Simulation summary

* Ge2TeSe, ultrathin sheet: WC theoretical min. direct gap 0.887 eV
* Hf (hafnium metal) (space group Fm-3m): LDA+SOC electronic DOS in a window of about ±0.2 eV centered on the Fermi energy 1.517 states/eV per atom, mean Fermi velocity ⟨vF⟩ 4.607 10⁵ m/s
* BaBeS2 (space group P3m1): GGA-PBEsol ΔHf -1.01 eV atom⁻¹
* CoNi3Si4 (space group R3): GGA-PBE electronic DOS in a window of about ±0.2 eV centered on the Fermi energy 0.305 states/eV per atom
* LiInO2 (lithium indate) (space group P-6m2): GGA-PBEsol theoretical min. direct gap 0.647 eV
* VSn3S8, sheet: GGA-PBE (remark: doubtful) work function Φ 6.05 eV
* Cs4Au6S5 (space group P31m), (0001) biaxial strain, ε∥ = +4.5%, ε⊥ = 0: PET-MAD-S 1.6+D3(BJ) (machine-learned potential) energy relative to the unstrained structure 13.32 meV/atom, direction-averaged in-plane stress σip (positive for tension) 1.300 GPa
* TlNb4O5F (space group P4/mmm): GGA-PBEsol V/N 13.2 Å^3/atom
* Sc4In4AlGaN10 (space group Pm): GGA-PBE (remark: doubtful: it includes the strain energy of another functional's geometry) ΔHf -0.87 eV atom⁻¹
* Mo4InSe8 (space group F-43m): GGA-PBEsol magnetic moment 0.07 Bohr magnetons per atom
* β-disodium disulfide (space group P63/mmc), (0001) biaxial strain, ε∥ = +3%, ε⊥ = 0: GGA-PBEsol electron effective mass m* 0.55 mₑ
* NdCo2GaAl2 (space group Cmcm): GGA-PBE ΔHf -0.47 eV atom⁻¹
* bct elemental tin (space group I4/mmm), +1.2% (110) biaxial strain: DFT-LDA electronic DOS in a window of about ±0.2 eV centered on the Fermi energy 0.511 states/eV per atom, mean Fermi velocity ⟨vF⟩ 15.54 10⁵ m/s, direction-averaged in-plane stress σip (positive for tension) 0.744 GPa
* Cd2AsI, sheet, on the lattice of Cd2AsBr: GGA-PBE (remark: doubtful) ionisation energy 4.28 eV
* SnGeSe4 (space group P-3m1): r2SCAN+rVV10 V/N 24.7 Å^3/atom
* SnSiO4 (space group Cmmm): RPBE V/N 10.6 Å^3/atom
* Zn5STe4 (space group R3m), +2.4% (0001) biaxial strain: Stillinger-Weber (force field) energy relative to the unstrained structure 10.66 meV/atom, direction-averaged in-plane stress σip (positive for tension) 2.507 GPa
* YLaCl6 (space group P-6), +2% (0001) biaxial strain: r2SCAN meta-GGA V/N 25.9 Å^3/atom
* marcasite-type osmium diphosphide (space group Pnnm), +1.6% uniaxial deformation along [010], cell otherwise fixed: r2SCAN meta-GGA (remark: doubtful) static εr 27.6
* CuInAsCl (space group I212121), +3.6% (001) biaxial strain: PET-MAD-S 1.6 (machine-learned potential) V/N 24.7 Å^3/atom
* MgZnSe2 (space group P-4m2), -0.5% (100) biaxial strain: LAK directionally averaged hole effective mass (harmonic mean) 0.454 mₑ, energy relative to the unstrained structure 0.455 meV/atom, direction-averaged in-plane stress σip (positive for tension) -0.599 GPa
* SnSi7 (space group P-43m): GGA-PBE (remark: doubtful: the gap is so narrow that the bands may be inverted) electron effective mass m* 0.24 mₑ
* Ga3Al2P3As2 (space group Imm2): r2SCAN meta-GGA ΔHf -0.56 eV atom⁻¹
* LaInO3 (lanthanum indium oxide) (space group R-3c), uniaxially strained by +1% along [0001]: GGA-PBEsol energy relative to the unstrained structure 0.622 meV/atom, longitudinal stress in uniaxial tension (+) or compression (−) 1.473 GPa